| crystal | space group | theory | remark | result |
|---|---|---|---|---|
| Na₂O₇PbV₂ | No. 155 | HSE06 | - | computed minimum direct band gap 4.36 eV; computed Eg (with SOC) 4.05 eV; computed smallest same-k valence-to-conduction gap with SOC 4.27 eV |
| AsFeO₄ | No. 82 | r2SCAN+U | - | net magnetic moment μ 0.00 μ_B/atom |
| CdCu₄Yb | No. 216 | r2SCAN | - | PDOS(EF) of ytterbium 5d orbitals per eV per atom of Yb 1.03; PDOS(EF) of ytterbium 4f orbitals per eV per atom of Yb 1.28; PDOS(EF) of copper 3d orbitals per eV per atom of Cu 0.17; PDOS(EF) of cadmium 4d orbitals per eV per atom of Cd 0.006 |
| CCa₂IrZn | No. 123 | r2SCAN | metallic, and in good metals electrons carry most of the heat | K/G 1.75; speed of longitudinal sound waves 4.94 km/s; vt 2.81 km/s; average sound velocity 3.12 km/s; θ_Debye 343 K; minimal lattice thermal conductivity (k_min) 0.80 W m-1 K-1 |